HfGa (Pbcm), r2SCAN structure, axes c < b < a | LAK | ρλ along the a axis at constant λ 79.8 ×10⁻¹⁶ Ω m² | ρ₀λ product along b (constant mean free path approximation) 28.0 ×10⁻¹⁶ Ω m² | product of bulk resistivity and electron mean free path for current along c, with constant mean free path 18.2 ×10⁻¹⁶ Ω m² | ρλ product (constant mean free path, from the direction-averaged conductivity) 29.1 ×10⁻¹⁶ Ω m²
Nb6Zn7 (R-3m), r2SCAN structure | r²SCAN | Sharvin conductance per unit area through the (0001) plane 0.263 ×10¹⁵ S/m² | Sharvin conductance per unit area through the (10-10) plane 0.211 ×10¹⁵ S/m² | Sharvin conductance per unit area through the (11-20) plane 0.209 ×10¹⁵ S/m² | Sharvin conductance per unit area through the (10-11) plane 0.216 ×10¹⁵ S/m²
bilayer H-MoTe$_{2}$ with 3R-type AbA BcB stacking, under 2 GPa of vertical compressive stress, atomic planes lettered upward, capitals mark anions | HSE06-D3(BJ) on r²SCAN+rVV10 geometries (remark: not checked against measurements) | potential step ΔV (upper minus lower vacuum) -82.1 mV
decomposition of surface-bound cyclo[CH(SiCl$_{3}$)CHCHCHCH] to surface cyclopentadienyl and surface SiCl$_{3}$ on NbSi$_{2}$(10-12) terminated by Si | rev-vdW-DF2 (remark: not checked against measurements) | reaction energy relative to isolated adsorbed species, without coadsorbate interactions -0.27 eV
beta-trisilicon tetranitride, B atom occupying a Si lattice site paired with a B atom occupying a Si lattice site, charge -1, spin 1/2, about Cs symmetry, nucleus: Si with 4 N at 1.73 to 1.81 Å, 1.81 Å from the atom with the most spin | PBEsol on HSE06 geometries (remark: the isotropic part lacks core polarization) | Fermi-contact hyperfine coupling a for silicon-29 27.3 MHz | axial spin-dipolar term b of the ²⁹Si A-tensor (A∥ = a$_{iso}$ + 2b) -0.67 MHz
gaseous OsF5, name: osmium pentafluoride | ωB97M-V without VV10//ωB97X-D3(BJ) | electric dipole moment 0.80 D
a 3-atom Sn cluster on Ta(110), lowest form found, unreacted with the surface | RPBE (remark: the same calculation in r2SCAN+rVV10 missed its lab check) | −E$_{form}$ per atom of the adsorbed cluster, relative to isolated adatoms (positive = stable) 0.20 eV | dissociation energy for loss of one atom as an isolated adatom 0.33 eV | cluster binding energy per atom with respect to atoms in vacuum (> 0 if bound) 3.79 eV
isolated Ar⁰–Sb⁰ atom pair, classical trajectories on the repulsive branch of the lowest potential curve found, at the stated c.m. energy | scalar-relativistic MP2 (remark: not checked against measurements) | cross section for momentum transfer at an energy of 100 eV 4.71 Å² | cross section for momentum transfer at an energy of 300 eV 2.76 Å² | cross section for momentum transfer at an energy of 1000 eV 1.40 Å² | cross section for momentum transfer at an energy of 3000 eV 0.683 Å²
wurtzite ZnO with Cd on 16.7% of the cation sites, stress-free, one quasi-random Zn40Cd8O48 cell | r²SCAN+rVV10 (remark: not checked against measurements) | c-axis longitudinal speed of sound under open-circuit conditions 6.03 km s⁻¹
1,2,4-triazole adsorbed on bare TiN(100), coverage 0.86 per nm², intact | r²SCAN+rVV10 | shortest bond length between an N atom of the adsorbate and an Ti atom of the surface 2.24 Å | r$_{min}$(H···N), hydrogen bond N–H···N with adsorbate as H donor 2.13 Å | largest change in d(N–H) from the free to the adsorbed molecule 0.017 Å | largest change in d(C–N) from the free to the adsorbed molecule -0.008 Å | largest adsorption-induced change in N-N bond length -0.003 Å
CuAl2 (I4/mcm), free-standing 1.48 nm diameter [110] nanowire, 102 atoms per repeat, as Al68Cu34 | PBEsol on rescaled r²SCAN geometries | g(E$_{F}$), electronic density of states per atom at the Fermi level 0.444 states/(eV atom)
TiSi$_{2}$(111) surface reaction SiH$_{3}$Cl* → SiH$_{2}$Cl* + H* (C54 structure, Si-terminated slab, 10.3 at./nm² of preadsorbed Cl), 1.36 nm² of surface per periodic cell | harmonic transition-state theory on RPBE//rev-vdW-DF2 (remark: the surface itself rearranges; the layer rearranges into a lower form than its reference; an adsorbed state may be short-lived; the layer has a lower arrangement that the search missed; counts from the reactant's rearranged layer; the top may be too high, as its layer is in a higher form than the reactant's; may include a further rebuilding of the surface) | log10 of the reverse rate constant in s⁻¹ at 300 °C, per site at unit coverages -0.4
beryllium- and germanium-codoped wurtzite AlN, with 25% and 25% of cation sites occupied, respectively, zero pressure, one Al$_{24}$Be$_{12}$Ge$_{12}$N$_{48}$ SQS | HSE (remark: the same calculation in r2SCAN+rVV10 missed its lab check) | squared thickness-mode coupling factor k_t² 2.6 %
OH-covered Cu$_{2}$O(100) (5.6 bridging OH per nm²), a model for native Cu oxide, inhibitor layer of acetic acid (bound by AcOH + OH* → C2H3O2* + H2O), cell footprint 1.43 nm² | HSE06-D3(BJ)//r²SCAN+rVV10 (remark: r2SCAN+rVV10 missed its lab check on layers' densities and losses) | θ$_{sat}$, until sites run out or further molecules gain over 0.7 eV less than the first 5.6 molecules per nm²
gaseous MnS, name: manganese monosulfide | ωB97M-V without VV10//ωB97X-D3(BJ) | electric dipole moment 6.63 D
first intermediate in the aqueous cleavage of the Si-O bond of SiF3-OSi(OH)3 (a cluster model of SiO2) by two HF, 3 further explicit waters, etchant at 1 mol/L, its parts already together, associative path; at this point: adduct | ωB97M-V/SMD//B3LYP-D4 | Si-O WBO (bond to leaving group) 0.67 | partial charge on the central Si from IAO population analysis 2.06 e | leaving-oxygen IAO charge -1.03 e
isolated Ti⁰–Nb⁰ atom pair, lowest-energy state found, ratio of the interatomic potential to the unscreened nuclear repulsion | scalar-relativistic r²SCAN (remark: not checked against measurements; r2SCAN's free Ti atom has a configuration that isn't the lowest in CCSD(T)) | screening function φ(1.5 Å) 0.000569 | screening function φ(1.6 Å) 0.000132 | screening function φ(1.8 Å) -0.000286 | screening function φ(2 Å) -0.000379
rutile magnesium difluoride (#136), Cl interstitial | r²SCAN with HSE06 band edges (remark: a lower state may be missing; a further charge may be stable) | lower limit of the stable charge states -1 e
amorphous ternary oxide containing indium and gallium in a mole ratio of 1 to 1, Ga atom (bonded to 4 O at 1.83 to 1.88 Å) (the lower in coupling of 2 such), sample 4, generated by quenching, no defect introduced | LAK on r²SCAN geometries (remark: such values missed their lab check; a learned potential made the glass) | NQCC C_Q for Ga-71 -12.1 MHz
elementary step Rh(CF$_{3}$C(O)CC(CF$_{3}$)O)(CO)$_{2}$* → Rh(CO)$_{2}$* + CF$_{3}$C(O)CC(CF$_{3}$)O* over the Rh(111) slab | harmonic transition-state theory on optB88-vdW//rev-vdW-DF2 (remark: the same calculation in rev-vdW-DF2 missed its lab check on barriers; the barrier may be far too high, as the path may not begin at the reactant's lowest pose) | log10(k$_{1}$/s⁻¹), forward step, T = 200 °C 6.4 | log10(k$_{1}$/s⁻¹), forward step, T = 300 °C 7.7 | log10(k$_{1}$/s⁻¹), forward step, T = 400 °C 8.6 | log10 of the reverse rate constant in s⁻¹ at 300 °C, per site at unit coverages 8.1
CH$_{2}$CH* → CH$_{2}$C* + H* on the N-terminated ε-TaN(10-11) surface | rev-vdW-DF2 (remark: this method missed its lab check) | activation barrier relative to the adsorbed reactant 0.96 eV
anatase polymorph of TiO$_{2}$ with 1 In and 1 V incorporated substitutionally at Ti sites for every 8 formula units, lowest arrangement found, stress-free, space group Cmm2 | r²SCAN+rVV10 (remark: not checked against measurements) | ECN of In 5.8 | greatest distance of any In atom from its ideal site 0.01 Å | average V bond length 1.798 Å | minimum first-shell bond length R$_{min}$ of V 1.745 Å | ECN of V 4.9 | greatest distance of any V atom from its ideal site 0.28 Å
a Si dangling bond (backed by two N and one O) near the interface of Si4O5N2 on Si(001), 4.1 Å into the amorphous Si4O5N2 from interface 1, total charge 0, reaction: Si-F + H2O → Si-OH + HF | HISS (remark: one path at one site in one model; an end point may not be fully relaxed; not checked against measurements) | initial state (IS) energy with the noninteracting neutral passivated defect and H$_{2}$O gas molecule as the reference -0.11 eV | ΔE$_{TS}$ relative to a lone neutral passivated DB and H$_{2}$O gas 1.72 eV
PF adsorbed on Si-terminated hexagonal MoSi2(10-11) | rev-vdW-DF2 | net Bader charge of the adsorbate -0.71 e | adsorbate-induced work function change, one adsorbate per 1.07 nm² 0.06 eV | highest harmonic vibrational frequency of the adsorbate 731 cm^-1